- buetschliite (K2Ca(CO3)2): revTPSS formation energy -2.01 eV/atom
- linnaeite (tricobalt tetrasulfide): DFT-PBE formation energy -0.45 eV/atom [experiment: formation enthalpy -359.2 kJ/mol (298 K)]